Compound  Symmetry  Theory  Result
Hg1 Mg1 O8 Se2  C2/m, monoclinic  r2SCAN  effective mass mn* for electrons 18° away from [101] 0.44 m0; effective mass of electrons along the crystallographic b axis 0.47 m0; electron m* at 20° relative to the c axis 0.60 m0
Cl8 Li2 Mn1 U1  P2/m, monoclinic  r2SCAN+U+rVV10  effective mass of electrons along the crystallographic b axis 6.9 m0
K1 P1 S4 Sn1  P21/c, monoclinic  r2SCAN  effective mass of electrons along the crystallographic b axis 0.60 m0; me* (12° from [100]) 1.2 m0; effective mass of electrons at an angle of 12° to the normal of the ab plane 1.2 m0
NaBC6H3F5  P21, monoclinic  r2SCAN+rVV10  effective mass of electrons along the crystallographic b axis 0.64 m0; me* (23° from [100]) 0.69 m0; effective mass mn* for electrons 4° away from [10−1] 0.89 m0
H6 Ir1 Li1 Na2  P-3m1, trigonal  r2SCAN  ab-plane effective electron mass 0.62 m0; electron mass parallel to the c-axis 0.55 m0
La3YSe6  P21/c  r2SCAN+rVV10  me* (2° from [100]) 1.4 m0; effective mass of electrons along the crystallographic b axis 2.1 m0; effective mass of electrons at an angle of 2° to the normal of the ab plane 2.4 m0
C20H15N3O2  P-1, triclinic  r2SCAN+rVV10  electron effective mass along a 6.0 m0; electron effective mass m* along a direction tilted 11° from the reciprocal axis b* 49 m0
AlCl3·6H2O  R-3c  r2SCAN+rVV10  ab-plane effective electron mass 0.44 m0; electron mass parallel to the c-axis 0.48 m0